We ran r2SCAN+rVV10//rev-vdW-DF2 on atomic hydrogen on the silicon-terminated (112) face of tetragonal WSi2 precovered with oxygen at 12.9 atoms/nm² (slab area 1.24 × 10⁻¹⁴ cm² per cell) (remark: the same calculation in rev-vdW-DF2 missed its lab check on clean surfaces; the surface itself rearranges; may include a further rebuilding of the surface) and found that its formation energy (against H2(g)) is -0.60 eV and its change in adsorption energy from the clean surface (positive if weaker) is 0.08 eV.